Calculated properties

[HSE] alpha-quartz SiO2 (P3221), Al on Si's site next to a vacancy of O, net spin 0 μB at charge +1 and 1 μB at charge 0, in a metastable form at charge +1 (remark: it has rearranged away from the named sites; one charge is never the lowest (negative U); such values missed their lab check): reorganization energy in charge state +1, from the optimized geometry of charge state 0 = 3.02 eV, reorganization energy in charge state 0, from the optimized geometry of charge state +1 = 2.84 eV
[r²SCAN] baddeleyite-type hafnium oxide, complex formed by the O self-interstitial and a H interstitial defect (O_i–H_i), total spin moment of 1 μB in the -2 charge state and 0 μB in the -3 charge state, with a metastable structure in the -3 charge state (remark: one charge is never the lowest (negative U); the pair isn't bound at some charges; such values missed their lab check): reorganization energy in charge state -2, from the optimized geometry of charge state -3 = 2.27 eV
[r²SCAN] wurtzite gallium nitride (P6_3mc, no. 186), complex formed by Sc at the Ga position and F at the N position (Sc_Ga–F_N), total spin moment of 0 μB in the +2 charge state and 1 μB in the +1 charge state (remark: one charge is never the lowest (negative U); such values missed their lab check): reorganization energy in charge state +2, from the optimized geometry of charge state +1 = 1.43 eV
[r²SCAN] α-alumina (R-3c, no. 167), As at the O position (As_O), total spin moment of 0 μB in the +1 charge state and 1 μB in the 0 charge state (remark: a lower electronic state was found; such values missed their lab check): reorganization energy in charge state +1, from the optimized geometry of charge state 0 = 1.47 eV, reorganization energy in charge state 0, from the optimized geometry of charge state +1 = 2.47 eV
[HISS] 4H-silicon carbide, complex formed by a missing C atom and vanadium at the Si position, at the hexagonal C site and the quasi-cubic Si site, total magnetic moment 0 μB (charge -1) and 1 μB (charge -2), metastable state of charge -1 (remark: may be a broken-symmetry spin state; such values missed their lab check): reorganization energy in charge state -1, from the optimized geometry of charge state -2 = 0.53 eV, Huang–Rhys factor in charge state -1, starting from the geometry of charge state -2 = 11, effective harmonic phonon energy of the q = -1 potential energy curve in the -1/-2 configuration coordinate diagram = 44 meV, reorganization energy in charge state -2, from the optimized geometry of charge state -1 = 0.52 eV, Huang–Rhys factor in charge state -2, starting from the geometry of charge state -1 = 9.9, effective harmonic phonon energy of the q = -2 potential energy curve in the -1/-2 configuration coordinate diagram = 47 meV